MACE-MPA-0 (machine-learned potential) predicts that triclinic Zn3CdAs4O14 in P1 (remark: doubtful: the cell and its end members may not have kept one structure) has an energy of mixing ΔE_mix (reference states: Zn2As2O7 and Cd2As2O7, both in space group C2/c) of 6.726 meV atom⁻¹.